Task: estimate the DFT-HSE06 result for the (101) surface of Lu2MoO6 (lutetium molybdenum oxide) (I-42m, #121) (11.6 Å film).
Answer: nearest-neighbor distance averaged over all atoms 1.930 angstrom, vertical distance between the film's topmost and bottommost nuclei 10.41 angstrom and smallest interatomic separation 1.683 angstrom

Q: What does DFT-r2SCAN give for a substitutional Ga impurity at the Co site in D019 WCo3 (16.7% Ga) (remark: doubtful)?
A: The density of electronic states g(E) within roughly 0.4 eV on either side of the Fermi level is 0.728 states/eV per atom, the spin polarisation near the Fermi level is -2.06 %, the total spin magnetic moment of the cell is 0.777 μ_B and the maximum site-projected spin moment is 1.295 μ_B.

Task: estimate the DFT-PBEsol result for the (100) surface of La2Sc2Bi2P (lanthanum scandium bismuth phosphide) (I4/mmm, #139) (12.1 Å film).
Answer: density of electronic states g(E) within roughly 0.2 eV on either side of the Fermi level 1.031 states/eV per atom

Q: What does BEEF-vdW give for the (11-20) surface of intermetallic RuAgCu2 (P3m1, #156) (5.3 Å film)?
A: The total magnetic moment per atom is 0.00 μB/atom.

Task: estimate the HSE12s result for Sc4RuZn (P4/mmm).
Answer: calculated band gap 0.00 eV

Q: What does DFT-HSE06 give for Be substituting for Si (site 2 of 2) in SiO2 (P212121) (12.5% Be)?
A: The calculated width of the largest electronic gap close to EF is 4.957 eV, the calculated HOMO-LUMO energy gap ΔEHL is 1.026 eV, the total spin magnetic moment of the cell is 2 μ_B and the maximum site-projected spin moment is 0.426 μ_B.
Measurements on undoped SiO2 (amorphous, fused silica) find a band gap of 9.0 eV (298 K).

Task: estimate the DFT-r2SCAN result for a substitutional Mn impurity at the Fe site in FeNi6Ge (iron nickel germanide) (P4/mmm, #123) (1 in 4).
Answer: energy of substitution -0.36 eV

Task: estimate the DFT-PBEsol result for intermetallic Pd3Cu2 (P4/mmm, #123).
Answer: elastic stiffness c33 204.8 GPa, elastic stiffness c44 99.26 GPa, νH 0.372, longitudinal wave velocity of the polycrystalline aggregate 4.833 km s⁻¹, transverse sound velocity vt of the polycrystalline aggregate 2.181 km s⁻¹ and Debye temperature from elastic constants 308.8 K

Task: estimate the HISS result for a (11-20) film of CaNbB4 (about 8 Å thick, with Ba for the outermost Ca).
Answer: density of electronic states g(E) within roughly 0.2 eV on either side of the Fermi level 0.284 states/eV per atom

Q: What does r2SCAN+SOC give for a substitutional As impurity at the Ge site (4-fold site) in La2Rh4ZnGe3 (lanthanum rhodium zinc germanide) (C222, #21) (1 in 9) (remark: doubtful: it includes the strain energy of another functional's geometry)?
A: The energy of substitution is -0.50 eV.

Q: What does DFT-PBEsol give for a substitutional Sc impurity at the Ti site in a sheet of TiCl2 (titanium chloride) (1 in 12)?
A: The calculated width of the largest electronic gap close to EF is 0.910 eV and the calculated HOMO-LUMO energy gap ΔEHL is 0.000 eV.

Task: estimate the DFT (LDA) result for the (10-10) surface of AcOH (R-3m) (3.6 Å film).
Answer: ionization potential (IP) 4.94 eV

Task: estimate the DFT-r2SCAN result for a substitutional In impurity at the Ge site in Hf5Ge3 (hafnium germanide) (P63/mcm, #193) (1 in 12).
Answer: energy of substitution 1.59 eV

Task: estimate the DFT-r2SCAN result for a substitutional N impurity at the O site (2-fold site) in NiV2O6 (nickel vanadium oxide) (Amm2, #38) (16.7% N).
Answer: cell parameter a 5.162 angstrom, cell parameter along the b axis 5.306 angstrom, unit-cell edge length c 9.317 angstrom and ΔV_atom/V_atom -0.457 %

Task: estimate the SevenNet-0 (machine-learned potential) result for Mg3Zr2 (R-3m).
Answer: isotropic shear modulus μ (Hill approximation) 13.64 GPa, Young's modulus E in the Hill approximation 37.55 GPa, elastic stiffness c11 70.54 GPa, elastic stiffness c12 44.46 GPa, elastic stiffness c13 34.98 GPa and elastic stiffness c33 86.34 GPa

Task: estimate the DFT-r2SCAN result for a neutral missing Co atom in TiRuCoGe (titanium ruthenium cobalt germanide) (F-43m, #216) (32-atom cell) (remark: doubtful).
Answer: density of electronic states g(E) within roughly 0.4 eV on either side of the Fermi level 0.350 states/eV per atom, spin polarisation near the Fermi level 69.65 %, total spin magnetic moment of the cell 5.095 μ_B and maximum site-projected spin moment 1.157 μ_B

Q: What does DFT (LDA) give for a neutral missing Ni atom in intermetallic ScNi2Zn (P4/mmm, #123) (32-atom cell, from the pure elements) (remark: doubtful: it includes the strain energy of another functional's geometry)?
A: The formation energy is 1.34 eV.

Q: What does DFT-PBEsol give for the (010) surface of Sn6S2SeTe3 (C2/m, #12) (19.3 Å film)?
A: The vacuum work function is 4.20 eV.

Q: What does r2SCAN+SOC give for the (100) surface of intermetallic Nb4Pt (Fmmm, #69) (5.2 Å film)?
A: The vacuum work function is 3.89 eV.

Q: What does DFT-r2SCAN give for the (100) surface of SrIr2SnSb (P4/nmm) (4.4 Å film)?
A: The density of electronic states g(E) within roughly 0.2 eV on either side of the Fermi level is 0.584 states/eV per atom.

Task: estimate the DFT (LDA) result for a substitutional Hf impurity at the Y site in YRh2PtB (yttrium rhodium platinum boride) (P2/m, #10) (1 in 6) (remark: doubtful: it includes the strain energy of another functional's geometry).
Answer: energy of substitution 0.72 eV

Task: estimate the r2SCAN+rVV10 result for LaSb (lanthanum antimonide) (P4/mmm, #123) (remark: doubtful: it includes the strain energy of another functional's geometry).
Answer: E_form -1.24 eV per atom
When LaSb (NaCl type, Fm-3m) is measured, the formation enthalpy is -70.8 kcal/mol.

Q: What does BLYP give for a neutral missing Na atom (9-fold site) in hexagonal Na3P (P63/mmc, #194) (24-atom cell, P-rich)?
A: The formation energy is 0.59 eV.

Q: What does SG4 give for a substitutional P impurity at the Ge site (site 3 of 6) in SnGe5 (tin germanide) (P-4m2, #115) (1 in 20)?
A: The density of electronic states g(E) within roughly 0.4 eV on either side of the Fermi level is 0.169 states/eV per atom.

Task: estimate the DFT-PBEsol result for intermetallic Ag5CuAu (P2/m, #10).
Answer: E_form 0.00 eV per atom

Q: What does DFT-r2SCAN give for Cd substituting for Sn in Cu10Sn3 (P63/m) (1 in 6) (remark: doubtful)?
A: The density of electronic states g(E) within roughly 0.4 eV on either side of the Fermi level is 0.214 states/eV per atom.

Task: estimate the DFT-r2SCAN result for a neutral missing Al atom (site 2 of 2) in Sc4Al3N7 (scandium aluminum nitride) (C2/m, #12) (42-atom cell) (remark: doubtful: the moment doesn't fit the electron count, so bands are partly filled on this k-mesh).
Answer: total spin magnetic moment of the cell 1.488 μ_B and maximum site-projected spin moment 0.298 μ_B

Task: estimate the PET-MAD-S 1.6 (machine-learned potential) result for Ta2NbAsP2 (Amm2).
Answer: isotropic shear modulus μ (Hill approximation) 110.8 GPa, Young's modulus E in the Hill approximation 273.1 GPa, νH 0.232, longitudinal wave velocity of the polycrystalline aggregate 5.635 km s⁻¹, transverse sound velocity vt of the polycrystalline aggregate 3.327 km s⁻¹ and Debye temperature from elastic constants 432.3 K

Task: estimate the DFT-HSE06 result for Pt5NiGe3 (Amm2) (remark: doubtful: it includes the strain energy of another functional's geometry).
Answer: E_form -0.53 eV per atom

Task: estimate the DFT-HSE06 result for NaCl-type ScP.
Answer: density of electronic states g(E) within roughly 0.4 eV on either side of the Fermi level 0.072 states/eV per atom

Q: What does r2SCANh give for a substitutional Nb impurity at the Si site in cubic BaSi2 (1 in 16)?
A: The calculated width of the largest electronic gap close to EF is 0.805 eV, the calculated HOMO-LUMO energy gap ΔEHL is 0.805 eV, the total spin magnetic moment of the cell is 3 μ_B and the maximum site-projected spin moment is 1.692 μ_B.
In experiments on undoped BaSi2 (orthorhombic, BaSi2 type, Pnma), the band gap is 1.3 eV (300 K, indirect; one of two listed values).

Task: estimate the DFT (LDA) result for the (11-20) surface of intermetallic Ni2CuAl2 (R3m, #160) (8.0 Å film).
Answer: density of electronic states g(E) within roughly 0.2 eV on either side of the Fermi level 0.575 states/eV per atom